{"formula": "MgSnGe2O6", "sg": "C2/c", "case": "(001) surface, 8.0 Å film", "xc": "LDA", "ionisation energy [eV]": 6.30}